gas-phase reaction HfCl4 → HfCl3 + Cl | ωB97M-V//PBE0-D3(BJ) (remark: not checked against measurements) | reaction enthalpy at 298 K 503.4 kJ/mol
oxidative addition reaction RhH(CO)3 + HCl → RhH2Cl(CO)3 in the gas phase | PBE0-D3(BJ)//ωB97X-D3(BJ) (remark: the same calculation in ωB97M-V missed its lab check on transition metals' reaction enthalpies) | reaction enthalpy at 298 K -26.0 kJ/mol
the gas-phase reaction ZnH(iPr) → Zn + C3H8 | r2SCAN-D4//PBE0-D3(BJ) (remark: not checked against measurements) | reaction enthalpy at 298 K -38.8 kJ/mol
gas-phase reaction Al(CH3)3 + SiF(OSiH3)3 → Al(CH3)2F + Si(CH3)(OSiH3)3, second reactant: a molecular model of a fluoride; surface modeled: silica | ωB97M-V//ωB97X-D3(BJ) (remark: not checked against measurements) | reaction enthalpy at 298 K -54.7 kJ/mol | Gibbs energy of reaction at 100 °C and 1 bar -54.5 kJ/mol | Gibbs energy of reaction at 200 °C and 1 bar -55.0 kJ/mol | Gibbs energy of reaction at 300 °C and 1 bar -55.6 kJ/mol | Gibbs energy of reaction at 400 °C and 1 bar -56.2 kJ/mol
the gas-phase reaction OCHNCO → HCO + NCO | PBE0-D3(BJ) (remark: not checked against measurements) | reaction enthalpy at 298 K 397.1 kJ/mol | reaction entropy at 298 K and 1 bar 162 J/(mol K)
gas-phase reaction SiI3N(C(CH3)(NCH(CH3)2))(CH(CH3)2) → SiI2N(C(CH3)(NCH(CH3)2))(CH(CH3)2) + I | RPBE//PBE0-D3(BJ) | reaction enthalpy at 298 K 191.2 kJ/mol
gas-phase reaction IrF3 + SiH4 → IrHF2 + SiH3F | r2SCAN-D4//PBE0-D3(BJ) (remark: not checked against measurements) | reaction enthalpy at 298 K -206.8 kJ/mol
gas-phase reaction CH2CHI → C2H2 + HI | optB88-vdW//PBE0-D3(BJ) (remark: not checked against measurements) | reaction enthalpy at 298 K 137.6 kJ/mol
gas-phase reaction HiPr-amd → CH3CH(CH3)NHC(CH3)NH + CH3CHCH2, HiPr-amd: N,N'-diisopropylacetamidine | ωB97M(2)//PBE0-D3(BJ) (remark: not checked against measurements) | reaction enthalpy at 298 K 76.5 kJ/mol
vapor-phase ligand metathesis of Zn(C2H5)2 with Al(CH3)3 giving Zn(C2H5)(CH3) and Al(C2H5)(CH3)2 | PW6B95-D3(BJ)//ωB97X-D3(BJ) (remark: not checked against measurements) | reaction enthalpy at 298 K -2.8 kJ/mol
gas-phase reaction PCl3 + H2O → PCl2(OH) + HCl | ωB97M-V//PBE0-D3(BJ) (remark: not checked against measurements) | reaction enthalpy at 298 K -26.3 kJ/mol | Gibbs energy of reaction at 298 K and 1 bar -27 kJ/mol | Gibbs energy of reaction at 500 K and 1 bar -27 kJ/mol | Gibbs energy of reaction at 700 K and 1 bar -27 kJ/mol
gas-phase reaction SnCl2 + NH3 → SnCl(NH2) + HCl | PBE0-D3(BJ) (remark: not checked against measurements) | reaction enthalpy at 298 K 81.9 kJ/mol | reaction entropy at 298 K and 1 bar -1 J/(mol K)
vapor-phase ligand metathesis of Ga(CH3)3 with SiH2I2 giving Ga(CH3)2I and SiH2ICH3 | PW6B95-D3(BJ)//ωB97X-D3(BJ) (remark: not checked against measurements) | reaction enthalpy at 298 K -88.3 kJ/mol
gas-phase reaction Ta(N(CH3)2)5 → Ta(N(CH3)2)4 + N(CH3)2 | r2SCAN-D4//PBE0-D3(BJ) (remark: not checked against measurements) | reaction enthalpy at 298 K 273.4 kJ/mol
gas-phase reaction cyclo[CH(CH3)CH2CH2CH2CH2] → cyclo[C(CH3)CH2CH2CH2CH] + H2 | r2SCAN-D4//PBE0-D3(BJ) (remark: not checked against measurements) | reaction enthalpy at 298 K 103.6 kJ/mol
gas-phase reaction Zr(OEt)4 → Zr(OH)(OEt)3 + C2H4 | r2SCAN-D4//PBE0-D3(BJ) (remark: not checked against measurements) | reaction enthalpy at 298 K 69.9 kJ/mol
gas-phase reaction MoO2Cl2 + C6H5OH → MoO(OC6H5)(OH)Cl2, second reactant: a molecular model of a phenolic hydroxyl; surface modeled: an oxidised carbon mask, or a resist | r2SCAN-D4//ωB97X-D3(BJ) (remark: not checked against measurements) | reaction enthalpy at 298 K -37.4 kJ/mol
the gas-phase reaction Zn(OiPr)2 + H2O → Zn(OH)(OiPr) + iPrOH | ωB97M-V//PBE0-D3(BJ) (remark: not checked against measurements) | reaction enthalpy at 298 K 0.3 kJ/mol | Gibbs energy of reaction at 298 K and 1 bar -12 kJ/mol | Gibbs energy of reaction at 500 K and 1 bar -23 kJ/mol | Gibbs energy of reaction at 700 K and 1 bar -34 kJ/mol
gas-phase protolysis Ir(C2H4)2Cp + HI → Ir(C2H4)2I + CpH | PBE0-D3(BJ)//ωB97X-D3(BJ) (remark: the same calculation in ωB97M-V missed its lab check on transition metals' reaction enthalpies) | reaction enthalpy at 298 K 90.0 kJ/mol
the gas-phase reaction CH2CHNCH2 → CH2CNCH2 + H | ωB97M-V//PBE0-D3(BJ) (remark: not checked against measurements) | reaction enthalpy at 298 K 398.0 kJ/mol
the gas-phase ligand exchange Ta(CH3)3Cl2 + BH3 → TaH(CH3)3Cl + BH2Cl | PW6B95-D3(BJ)//ωB97X-D3(BJ) (remark: not checked against measurements) | reaction enthalpy at 298 K 82.7 kJ/mol
gas-phase reaction Ga(iPr)3 + NH3 → Ga(iPr)2(NH2) + C3H8 | PBE0-D3(BJ) (remark: not checked against measurements) | reaction enthalpy at 298 K -72.4 kJ/mol | reaction entropy at 298 K and 1 bar 29 J/(mol K)
the gas-phase protolysis SiBr4 + N2H4 → SiBr3NHNH2 + HBr | PBE0-D3(BJ)//ωB97X-D3(BJ) | reaction enthalpy at 298 K 6.1 kJ/mol
gas-phase reaction Nb(NMe2)5 + NH3 → Nb(NH2)(NMe2)4 + HNMe2 | r2SCAN-D4//PBE0-D3(BJ) (remark: not checked against measurements) | reaction enthalpy at 298 K -0.5 kJ/mol